Calculated properties

Crystal, Symmetry, System, Functional, Remark, Result
Mg₃ZnS₄, No. 156, -, DFT (r2SCAN), -, mass per unit volume 2.53 g/cm^3; decomposition energy (negative if stable) 31 meV/atom; atomisation energy per atom 3.77 eV per atom
LuVO3, Pnma, (121) surface, r²SCAN+U, with the H2O split, "E_ads (H₂O, metal/metalloid ion site) -1.57 eV; ΔΔE_ads(CO − H₂O) at a metal/metalloid ion site 0.70 eV"
Y7Cu2Te2, Imm2, -, hybrid DFT (HSE06), -, formation energy -0.66 eV per atom
SrMg₆In₂(103), No. 123, -, DFT (r2SCAN), -, work function 3.52 eV